Calculated properties

Calculations on tetragonal AgInGeSe4 (space group I-4) (+1% axial strain in the [001] direction) with r2SCAN-L yield an atomic volume of 27 Å³ per atom.